Calculated properties

dissociation of adsorbed Si2H6 into adsorbed SiH3SiH2 and H on the Co-covered, Si-terminated CoSi2(111) surface (5.4 Co nm⁻²), periodic surface cell of 1.12 square nanometres
functional: rev-vdW-DF2
remark: this method missed its lab check on clean surfaces' barriers; no saddle was found on the path; a reactant or product has no intact minimum
E_max(proposed path) − E(separately adsorbed products): 0.67 eV
highest energy on the proposed pathway, relative to the vapor-phase reactant: -2.66 eV

Al(CH3CH(CH2)CH3)3(ads) → Al(CH3CH(CH2)CH3)2(ads) + CH3CH(CH2)CH3(ads) on NiAl(110) (Al/Ni termination) precovered with 7.3 CO per nm², periodic surface cell of 1.64 square nanometres
functional: harmonic transition-state theory on rev-vdW-DF2
remark: this method missed its lab check on clean surfaces' barriers; it may split as it lands; the barrier may be far too high, as the top wasn't joined to the reactant; no saddle, as the path falls straight to the products; may be too fast, as any rise to the separated fragments isn't counted
decadic logarithm of the forward rate coefficient in s⁻¹ at 200 °C: 3.0
decadic logarithm of the forward rate coefficient in s⁻¹ at 300 °C: 4.4
decadic logarithm of the forward rate coefficient in s⁻¹ at 400 °C: 5.4

gallium zinc oxide (amorphous, 5 Ga per 1 Zn), O atom (neighbours Ga at 1.86 Å (which has 4 O), Ga at 1.89 Å (4 O), Zn at 1.99 Å (4 O); 2.47 Å from the defect) at an O vacancy (charge +2; the missing O was bonded to 2 Ga and 1 Zn; nearest metals Zn at 2.1 Å, Ga at 2.4 Å, Ga at 2.6 Å, Ga at 2.9 Å and Ga at 3.2 Å), spectrum broadened by 1 eV, photon energies calibrated using the experimental ZnO peak
functional: r²SCAN with a full core hole
remark: not checked against measurements; a learned potential made the glass
O K-edge absorption intensity at the top of peak 1 of 3 (as a cross section): 1.51 Mb
absolute height of the 2nd of 3 peaks in the oxygen K-edge absorption spectrum: 0.54 Mb
peak absorption cross section σ_peak at the oxygen K edge (3rd peak out of 3): 0.43 Mb

gallium zinc oxide (amorphous, 1 Ga per 5 Zn), O atom (neighbours Ga at 1.86 Å (which has 4 O), Zn at 1.96 Å (4 O), Zn at 2.04 Å (4 O), Zn at 2.05 Å (2 O); 2.43 Å from the defect) at an O vacancy with one H 2.6 Å away (charge -1; as H on metal; the missing O was bonded to 1 Ga and 2 Zn; the metals nearest to the vacant site are Zn at 1.4 Å, Zn at 1.5 Å, Zn at 1.8 Å, Ga at 2.5 Å and Zn at 2.9 Å)
functional: HSE06 ΔSCF on r²SCAN geometries
remark: not checked against measurements; a learned potential made the glass; it may ionize in a larger cell; metals trap two of the electrons, and in HSE06 such forms are almost never as stable as charge +1; without the cell's charged background, about 0.2 eV higher per unit of positive charge
O 1s binding energy relative to the average for oxygen in the defect-free film: 0.96 eV

V_O–S complex near the a-HfO2/a-In2O3 interface, at a depth of 0.6 Å in amorphous In2O3 from interface 1
functional: HISS
remark: one site in one model; the glass itself may hold the carrier; the passivant doesn't stay bonded at the defect; includes a wider rearrangement of the stack; the same calculation in HSE06 missed its lab check
(+6/0) charge transition level above the a-In2O3 VBM: 2.51 eV

rhombohedral barium metatitanate in #160, Pd_Ba
functional: HSE06
d_min(Pd–O), q = +2: 1.87 Å
displacement of Pd from the lattice site in charge state +2: 1.02 Å
d_min(Pd–O), q = +1: 1.92 Å
displacement of Pd from the lattice site in charge state +1: 1.34 Å
d_min(Pd–O), q = 0: 2.02 Å
displacement of Pd from the lattice site in charge state 0: 1.49 Å

bare β-Si3N4(0001), surface Si atom (bonded to 3 N, and to C of the adsorbate; 0.2 Å below the adsorbate-free surface's top heavy atom) beside intact adsorbed hexafluorobutadiene, coverage 0.67 per nm²
functional: PBEsol ΔSCF on r²SCAN+rVV10 geometries
remark: its lab check passed, but had no case like this; the surface is metastable, as it has a lower form; at best metastable, as a reacted form is lower
Si 2p3/2 core-level binding energy (CLBE, from the surface's pre-adsorption vacuum level, aligned to one measured peak): 106.22 eV
ΔEB(Si 2p3/2) relative to the substrate line: -0.51 eV

copper in #225, Co_Cu-B_i pair, supercell of 108 sites, pair distance 3.06 Å, 3 shared host neighbours, B with 6 neighbouring Cu
functional: r2SCAN
remark: not checked against measurements; the lone B has another site of nearly the same energy; a lower filling of the d orbitals may be missing
binding energy of the complex (positive if association is favoured): -0.001 eV

Os2Al3 in I4/mmm, free-standing 1.34 nm diameter [100] nanowire, 32 atoms per repeat, as Al19Os13, 300 K, current along the wire
functional: PBEsol + non-self-consistent spin-orbit coupling on rescaled r²SCAN geometries
remark: not checked against measurements; functionals differ widely on its moments; its moments gain little, and may vanish with more k-points
ballistic conductance Gb: 10.6 G₀
Sharvin conductance per unit cross section GSh/A: 0.585 ×10¹⁵ S/m²
(G_bal/A)/(G_bal/A)_bulk: 1.03
conductivity ratio σ/σ_bulk assuming equal, constant relaxation times: 0.854

aqueous reduction reaction [MoO3F(H2O)]⁻ + H2O + H⁺ + e⁻ ⟶ [MoOF(OH)3(H2O)]⁻
functional: r²SCAN-D4/SMD//B3LYP-D4 with no outer waters
remark: the same calculation in ωB97M-V/SMD missed its lab check; the method's mean absolute error on like measurements is 0.26 V
standard reduction potential E° versus the standard hydrogen electrode: -0.39 V

diplatinum silicide in #139, unsupported 1.22-nm-thick nanosheet with (112) faces, made, thickness of 6 atomic planes
functional: PBEsol on rescaled r²SCAN geometries
remark: not checked against measurements
per-atom excess energy E_exc vs. bulk (0 K): 0.256 eV per atom
excess energy per unit nominal surface area at 0 K: 1.63 J/m2

C_i near the SiO2/4H-SiC(0001) and (000-1) interfaces (structure model 3), depth 4.9 Å in the amorphous SiO2 from interface 1 with the Si-face (0001) 4H-SiC, bonds to 1 O and 1 Si when charged +2, to 1 O and 2 Si when charged -1
functional: HSE06
remark: one site in one model
net spin polarization N↑ − N↓ in charge state 0: 0.00 μB
d(C–O), shortest bond of the C atom, q = 0: 1.219 Å
IAO atomic charge of C for the defect in charge state 0: -0.25 e

subsurface interstitial B under the Si-terminated ZrSi2(021) surface, axes c < a < b, 1.6 B atoms/nm², most stable site 2.58 to 5.16 Å deep
functional: rev-vdW-DF2
remark: metastable, as a structure with a displaced host atom lies lower
maximum displacement of the host atoms: 0.20 Å
energy penalty for host lattice deformation: 0.32 eV

RuCp2 adsorbed on Si(111), with one OH on each top Si atom, not dissociated, surface concentration 0.87E14 cm-2
functional: r²SCAN+rVV10
remark: an idealized termination
minimum nonbonded Ru(ads)···H(surf) distance: 2.60 Å
largest change in Ru-C bond length on adsorption: 0.018 Å

elemental ruthenium in #194, periodically ordered alloy containing 1 W_Ru per 16 Ru lattice sites, electrically neutral P-6m2 cell of Ru15W, tensile test along [0001], fully relaxed apart from the imposed strain
functional: r2SCAN
transverse strain along [2-1-10] at 14.1% tensile strain: -2.6 %
transverse strain along [2-1-10] at 14.4% tensile strain: -2.6 %
transverse strain along [2-1-10] at 15% tensile strain: -2.8 %

zirconium(III) nitride in #225, Bi_Zr
functional: optB86b-vdW on r²SCAN geometries
remark: not checked against measurements
dissolution energy of Bi with elemental bulk Bi and Zr as reference states: 7.35 eV

Al at the Σ5 (210)[001] symmetric tilt grain boundary in fcc Ir, substituting for Ir 1.2 Å from the boundary plane, one solute atom per 0.83 nm²
functional: r2SCAN
remark: this method missed its lab check
segregation energy relative to a substitutional site in bulk Ir (negative = favorable segregation): -0.41 eV

second transition structure along the aqueous reaction pathway for water-induced Ge–O scission in GeO2 modeled as a Ge(OH)3-OGe(OH)3 cluster, 4 further explicit waters, in pure water, associative path; at this point: H transfer
functional: ωB97M-V/SMD//B3LYP-D4
Ge(central)–O(leaving) Wiberg index: 0.64
IAO partial charge of the central Ge: 1.72 e
IAO-derived partial atomic charge on the O being displaced: -0.92 e

the reaction SiH3CH3* → CH3* + SiH3* on Co/Si-terminated CoSi(100) precovered with 1.3 iPr-amd per nm², 1.56 nm² cell, iPr-amd: N,N'-diisopropylacetamidinate
functional: harmonic transition-state theory on RPBE//rev-vdW-DF2
remark: it may split as it lands; the barrier may be too high, as the path starts above the reactants' lowest state
decadic logarithm of the forward rate coefficient in s⁻¹ at 200 °C: -0.3
decadic logarithm of the forward rate coefficient in s⁻¹ at 300 °C: 1.9
decadic logarithm of the forward rate coefficient in s⁻¹ at 400 °C: 3.4

reaction Ru(dmbd)(CO)3* → Ru(dmbd)(CO)2* + CO* on Al-terminated RuAl(100) precovered with 1.2 dmbd per nm², 1.61 nm² cell, dmbd: 2,3-dimethylbutadiene
functional: harmonic transition-state theory on rev-vdW-DF2
remark: this method missed its lab check on clean surfaces' barriers; the barrier may be far too high, as the path may not begin at the reactant's lowest pose; the saddle has no imaginary mode on a rigid slab; may be too fast, as any rise to the separated fragments isn't counted
decadic logarithm of the forward rate coefficient in s⁻¹ at 200 °C: 1.8
decadic logarithm of the forward rate coefficient in s⁻¹ at 300 °C: 3.4
decadic logarithm of the forward rate coefficient in s⁻¹ at 400 °C: 4.6

the aqueous equilibrium [MoO(OH)3(H2O)] + H3PO4 ⇌ [MoO(H2PO4)(OH)2(H2O)2], ligand, in any protonation state: phosphate
functional: ωB97M-V/C-PCM//B3LYP-D4 with no outer waters
remark: not checked against measurements, and ωB97M-V/SMD's mean absolute error on binding constants is 9.3 log units
logarithm of the equilibrium constant (log_10 K) at 25 °C: 5.5

Hf(cyclo[C(CH2)CHCHCHCH]) adsorbed on Hf/N-terminated HfN(100)
functional: rev-vdW-DF2
remark: this method missed its lab check
formation energy referenced to solid Hf and gas-phase CH4 and H2: 5.68 eV

hafnium(IV) silicate in #141, (B_Si–F_O) defect complex, charge-state-specific ground-state geometry
functional: DD-r²SCAN
remark: not checked against measurements
relaxation volume in charge state 0: -3.9 Å³
rate of change of formation energy with (001) in-plane biaxial tensile strain at charge 0: 47 meV/%
strain derivative of the defect formation energy for uniaxial stress along [100] (tensile strain positive), charge state 0, minimum over defect orientations: -13 meV/%
highest slope of formation energy vs. tensile strain among defect orientations, uniaxial stress along [100], charge 0: 57 meV/%

gas-phase ligand exchange via proton transfer InF3 + HN(CH3)2 → In(N(CH3)2)F2 + HF
functional: CCSD(T)//ωB97X-D3(BJ)
enthalpy of reaction at 298 K: 17.3 kJ/mol